orthorhombic BaGa4O7 (Pmn2_1, #31) / SevenNet-l3i5 (machine-learned potential) / volume: 15.1 Å³/atom
tetragonal La3Ta2N5O2 (I4/mmm, #139) / DFT-r2SCAN / volume: 14.3 Å³/atom
Ba2SrFeS6 (I4/m) / DFT-r2SCAN / density of states within about 0.2 eV of the Fermi level: 0.505 states/eV per atom / spin polarisation near the Fermi level: -79.97 % / largest spin moment on one atom: 2.686 μB
orthorhombic CuCo2Sn2 (Pmma, #51), +1.6% biaxial strain in the (100) plane, other dimensions held / DFT-r2SCAN / density of states within about 0.2 eV of the Fermi level: 0.494 states/eV per atom / spin polarisation near the Fermi level: -16.52 % / largest spin moment on one atom: 1.031 μB
rhombohedral Ni2Co4Pd (R3m, #160) / DFT-PBEsol / volume: 11.1 Å³/atom
Ir3RuCu2 (P4mm), on the lattice of Ir3NiCu2 / DFT-r2SCAN / density of states within about 0.2 eV of the Fermi level: 0.750 states/eV per atom
monoclinic AlBPSb (Pm, #6), -1% biaxial strain in the (001) plane / DFT-PBEsol (remark: doubtful: the k-mesh, or the interpolation on it, may be too coarse) / density of states within about 0.2 eV of the Fermi level: 0.176 states/eV per atom
tetragonal MnFe5Ni2 (P4/mmm, #123) / PET-OMat-S (machine-learned potential) / energy of formation: 0.08 eV/atom
tetragonal Fe5Ga2Si (I4/mmm, #139), +1.5% biaxial strain in the (001) plane / DFT-PBEsol / energy relative to the unstrained cell: 5.261 meV/atom / mean in-plane stress, positive in tension: 5.204 GPa
hexagonal Mo3InO9 (P6mm, #183), +3.6% uniaxial strain along [0001] / PET-OMat-S (machine-learned potential) / volume: 15.3 Å³/atom
rhombohedral Sc4CdCu2Zn (R-3m, #166) / DFT-PBEsol / bulk modulus: 88 GPa
triclinic C7H8O2Te (P-1, #2), at 2 GPa / r2SCAN+D3(BJ)-ATM (remark: doubtful: the cell isn't fully relaxed) / hole mass (harmonic mean over directions): 1.601 m_e
Xe (P63/mmc), at 4.5 GPa / HSEsol / mean electron mass: 0.29 m_e
Sc3Ga2N5 (I-4m2), on the lattice of In3Ga2N5 / DFT-PBEsol / calculated band gap: 2.05 eV
monoclinic C6H14N4O6 (P2_1/c, #14), +4.5% biaxial strain in the (100) plane, other dimensions held / r2SCAN+D3(BJ) / energy relative to the unstrained cell: 4.365 meV/atom / mean in-plane stress, positive in tension: 1.485 GPa
monoclinic Cd5Mg3S7Te (Cm, #8) / DFT-HSE06 / density: 4.018 g/cm³ / mean distance to the nearest neighbour: 2.506 Å / lattice constant a: 14.46 Å / lattice constant b: 8.346 Å / lattice constant c: 6.759 Å / β of the conventional cell: 90.24 °